Compound	System	Method	Remark	Smallest-magnitude principal value of the HFC tensor A(¹³⁹La) [MHz]	Lanthanum-139 principal hyperfine constant A_2 (second largest in magnitude) [MHz]	Largest-magnitude principal value of the ¹³⁹La hyperfine tensor [MHz]
A-type lanthanum sesquioxide	silicon-vacancy pair (Si_La–V_O), charge +2, spin 1/2, on the O site with 6 La at a mean 2.73 Å, about Cs symmetry, nucleus: La with 7 O at 2.38 to 2.75 Å, 6.13 Å from the atom with the most spin	HSE06	the isotropic part lacks core polarization	12.5	12.5	13.2